DFT results

* GaP with 1×10¹³ cm⁻³ Mg at +0.5% strain: effective-mass theory with HSE06 parameters and dopant level binding energy Eb 44.6 meV, root mean square (RMS) radius 2.51 nm